First-principles data

Ga2Si2O7 (P21/c) was studied in r²SCAN, where its lattice thermal conductivity along the a axis at 300 K from the Boltzmann transport equation with r2SCAN equals 10.68 W/(m K), its lattice thermal cond. κ_latt ∥ b (T = 300 K, r2SCAN, Boltzmann eq.) equals 10.44 W/(m K), its κL along c at 300 K (r2SCAN-BTE) equals 8.98 W/(m K), its mean free path above which phonons carry half of the heat at 300 K (Boltzmann transport, r²SCAN) equals 75.1 nm, its lattice contribution to the thermal conductivity at 300 K (directional average, single isotope per element, r2SCAN + BTE) equals 10.24 W/(m K) and its proportion of heat-carrying phonon scattering due to four-phonon interactions in an r2SCAN BTE calculation at 300 K equals 6.3 %.

CuAlTe2 (I-42d) (temperature: 300) was studied in Boltzmann equation in r2SCAN, where its Tr(κL)/3 at 300 K from DFT (r2SCAN) and the Boltzmann transport equation equals 9.85 W/(m K), its lowest directional κL at 300 K (r2SCAN, phonon BTE) equals 9.75 W/(m K), its ratio of maximum to minimum directional lattice thermal conductivity at 300 K from the Boltzmann transport equation with the r2SCAN functional equals 1.02, its average relative linewidth ⟨Γ/ω⟩ at 300 K from the r2SCAN phonon Boltzmann equation equals 1.07 % and its fraction of the phonon thermal conductivity carried by interband tunneling at 300 K (r2SCAN BTE) equals 1.13 %. Measurements on it find a thermal conductivity of 0.032 W/(cm K) (chalcopyrite).

Within r²SCAN, PrFeCo4 (P-6m2) is found to have a ρ_calc of 8.15 g cm⁻³, a formation energy with respect to competing phases of 75 meV atom⁻¹ and a DOS at EF of 0.67 per eV per atom.

Within r²SCAN, MnCo3Ga4 (I4/mmm) is found to have a formation enthalpy of -0.12 eV/atom.

zincospiroffite (Zn2Te3O8) was studied in r²SCAN, where its ρ_calc equals 5.54 g cm⁻³, its formation energy with respect to competing phases equals -15 meV atom⁻¹ and its cohesive energy equals 3.78 eV/atom.

LuNiO3 (P21/c) was studied in r2SCAN+U, where its modulus of rigidity (G) equals 92 GPa and its elastic modulus equals 239 GPa.

Within linear response in r2SCAN, La3Al2 (Imm2) (spin-orbit: if heavy) is found to have a λe-ph of 0.61.

Cu3InO6 (Cmmm) was studied in Boltzmann equation in the hybrid HSE06 (remark: without scattering by spins, k-mesh untested), where its κL,max/κL,min at 300 K (HSE06, BTE) equals 1.23, its lattice thermal conductivity along the least conductive direction at 300 K (BTE, HSE06) equals 11.49 W/(m K) and its directionally averaged HSE06 κL at 300 K equals 12.9 W/(m K).

Within r²SCAN, Ge4SiS6 (Cc) is found to have a r2SCAN electronic dielectric constant of 7.43.

Within r²SCAN, a (-111)-oriented surface of MoSb14O24 (P1) is found to have a specific surface energy of 0.14 J/m².

Ba2ZnWO6 (Fm-3m) was studied in r²SCAN, where its lattice thermal conductivity along the a axis at 300 K from the Boltzmann transport equation with r2SCAN equals 4.54 W/(m K), its lattice thermal cond. κ_latt ∥ b (T = 300 K, r2SCAN, Boltzmann eq.) equals 4.54 W/(m K), its κL along c at 300 K (r2SCAN-BTE) equals 4.54 W/(m K), its mean free path above which phonons carry half of the heat at 300 K (Boltzmann transport, r²SCAN) equals 10.5 nm, its lattice contribution to the thermal conductivity at 300 K (directional average, single isotope per element, r2SCAN + BTE) equals 4.57 W/(m K) and its proportion of heat-carrying phonon scattering due to four-phonon interactions in an r2SCAN BTE calculation at 300 K equals 11.0 %.

Within r²SCAN, In3Te2 (R-3m) is found to have a cell volume per atom of 31.0 Å³ per atom.

Li4Ni3Ti5O16 (Cm) was studied in r2SCAN+U (remark: without LO-TO splitting), where its highest phonon wavenumber at q = 0 (without LO–TO splitting) equals 787 1/cm.

KCu4As2 (R-3m) was studied in r2SCAN+rVV10, where its incompressibility equals 65 GPa.

Within Boltzmann equation in r2SCAN+rVV10, with Se's mass set to 127.6, Sr2Bi2Se5 (P-3m1) (temperature: 300, mass of: Se, mass: 127.6) is found to have a share of κ_lat due to interband phonon tunnelling at 300 K (r2SCAN, Boltzmann equation, mass substitution on one element) of 9.11 %, a Γ_4ph/Γ_total of heat-carrying phonons at 300 K (r2SCAN, BTE, mass of one element changed) of 8.0 %, a κ-weighted median phonon MFP at 300 K with mass substitution on one element (Boltzmann transport, r2SCAN meta-GGA) of 14.8 nm, a r2SCAN phonon thermal conductivity in the a direction at 300 K from Boltzmann transport theory with one element's mass artificially altered of 2.20 W/(m K), a κL along b at 300 K (r2SCAN, phonon BTE, modified mass for one element) of 2.20 W/(m K) and a κL along c at 300 K (r2SCAN BTE, mass of one atomic species changed) of 0.67 W/(m K).

Within PBEsol, Sc5SbSe4 (Immm) (wavelength: 555, thickness: 200) is found to have a minimum plasma energy over polarizations of 3.92 eV, a second-highest principal plasma energy divided by the highest of 0.93, a reflectance at 555 nm of 30 %, a Q_LSP (−ε′/ε″) at 555 nm of 0.00, a CIE L* of 61.6 and a CIE a* of 0.00.

BaMnBiF (P4/nmm) was studied in HSE06 with independent particles, where its independent-particle optical dielectric constant from the HSE06 band structure equals 7.66 and its α_HSE06(193 nm) equals 109.77 per μm.

Within r²SCAN, a (110)-oriented surface of roquesite (CuInS2) is found to have a specific surface energy of 0.52 J/m².

Cr2F5 (C2/c) was studied in Boltzmann equation in r2SCAN+U, where its proportion of κ_lat due to intermode phonon tunnelling at 300 K (Boltzmann transport, r²SCAN+U) equals 15.31 % and its mode-averaged phonon linewidth normalized by frequency at 300 K in r2SCAN with a Hubbard U correction equals 3.4 %.

ZrIrBi (F-43m) (start: r²SCAN) was studied in G0W0@r2SCAN, where its minimum over k of Ec(k) − Ev(k) in r2SCAN-based G0W0 equals 0.76 eV and its energy difference between the lowest direct and fundamental quasiparticle gaps (G₀W₀, r²SCAN starting point) equals 0.00 eV.

Within r2SCAN+rVV10, a (231)-oriented surface of Sn4S5 (I4/m) is found to have a workfunction of 4.58 eV.

Within r2SCAN+rVV10, ScTiSb (I4/mmm) is found to have an incompressibility of 95 GPa.

Within r2SCAN+rVV10, Bi4Te3 (R-3m) is found to have an incompressibility of 33 GPa.

Within r2SCAN+rVV10, wurtzite-stannite Cu2MgSiS4 is found to have a lattice thermal conductivity along the a axis at 300 K from the Boltzmann transport equation with r2SCAN of 5.50 W/(m K), a lattice thermal cond. κ_latt ∥ b (T = 300 K, r2SCAN, Boltzmann eq.) of 4.19 W/(m K), a κL along c at 300 K (r2SCAN-BTE) of 5.16 W/(m K), a mean free path above which phonons carry half of the heat at 300 K (Boltzmann transport, r²SCAN) of 132.2 nm, a lattice contribution to the thermal conductivity at 300 K (directional average, single isotope per element, r2SCAN + BTE) of 4.98 W/(m K) and a proportion of heat-carrying phonon scattering due to four-phonon interactions in an r2SCAN BTE calculation at 300 K of 11.9 %.

wurtzite AlN (P63mc) was studied in TASK, where its calculated energy difference ΔEg between the smallest direct and fundamental band gaps in TASK equals 0.00 eV.

Within Boltzmann equation in r2SCAN, KPrTe4 (P4/nbm) is found to have a fraction of the phonon thermal conductivity carried by interband tunneling at 300 K (r2SCAN BTE) of 8.48 %, a ratio of maximum to minimum directional lattice thermal conductivity at 300 K from the Boltzmann transport equation with the r2SCAN functional of 3.35, a lowest directional κL at 300 K (r2SCAN, phonon BTE) of 0.45 W/(m K), an average relative linewidth ⟨Γ/ω⟩ at 300 K from the r2SCAN phonon Boltzmann equation of 2.70 %, a Tr(κL)/3 at 300 K from DFT (r2SCAN) and the Boltzmann transport equation of 1.16 W/(m K) and an average lattice thermal conductivity at 300 K for a grain size of 20 nm (r2SCAN) of 0.641 W/(m K).

NaBa2O (Cmme) was studied in isotropic Eliashberg theory in r2SCAN, where its Tc (iso. Eliashberg, r2SCAN, incl. any SOC correction) equals 0.0 K.

LiZn3Se4 (I-42m) was studied in r2SCAN+rVV10, where its modulus of rigidity (G) equals 12 GPa and its elastic modulus equals 32 GPa.

Zr2NiAl3 (R-3m) was studied in r2SCAN, intrinsic part, bands filled at 300 K (remark: without its moments), where its r2SCAN spin Hall conductivity with spin polarization parallel to the spin current equals 112 ħ/e S/cm and its spin-Hall conductivity (SHC) at the r²SCAN level equals 15 ħ/e S/cm.

Zr2SnC MAX phase was studied in r²SCAN, where its lowest principal value of ρe-ph at 300 K from the r2SCAN functional equals 14.13 μΩ cm.

Within r²SCAN, Fe3CoAl4 (I4/mmm) is found to have a ρ_calc of 5.69 g cm⁻³, a formation energy with respect to competing phases of 56 meV atom⁻¹, a cohesive energy of 4.40 eV/atom and a DOS at EF of 0.40 per eV per atom.

Within r²SCAN, pyrite-type GeN2 (Pa-3) is found to have a lattice thermal conductivity along the a axis at 300 K from the Boltzmann transport equation with r2SCAN of 77.26 W/(m K), a lattice thermal cond. κ_latt ∥ b (T = 300 K, r2SCAN, Boltzmann eq.) of 77.26 W/(m K), a κL along c at 300 K (r2SCAN-BTE) of 77.26 W/(m K), a mean free path above which phonons carry half of the heat at 300 K (Boltzmann transport, r²SCAN) of 397.5 nm, a lattice contribution to the thermal conductivity at 300 K (directional average, single isotope per element, r2SCAN + BTE) of 85.58 W/(m K) and a proportion of heat-carrying phonon scattering due to four-phonon interactions in an r2SCAN BTE calculation at 300 K of 2.0 %.